1. Si4O5N2 on Si(001), Si dangling bond (backed by three Si, a model of the Pb1 centre) with Al in place of the Si near the interface, 1.1 Å from interface 2 on the Si side: HISS (remark: one site in one model; a metastable level in HSE06; the same calculation in HSE06 missed its lab check) (+2/+1) charge transition level above the Si VBM 1.05 eV, (+1/0) charge transition level above the Si VBM 0.09 eV
2. interstitial Si near the interface of SiO2 on Si(001) (model 3), interface 1, 2.3 Å into a-SiO2, charge +2: bonded to 2 O + 2 Si, charge -2: bonded to 3 Si: HISS (remark: one site in one model; one charge is only metastable; includes a wider rearrangement of the stack; the defect moves or rebonds away from this site; not converged with the cell's size; its depth differs with its charge; the same calculation in HSE06 missed its lab check) (+2/0) charge transition level above the Si VBM -0.66 eV, (+1/0) charge transition level above the Si VBM -1.60 eV, (0/-1) charge transition level above the Si VBM 3.26 eV, (0/-2) charge transition level above the Si VBM 2.95 eV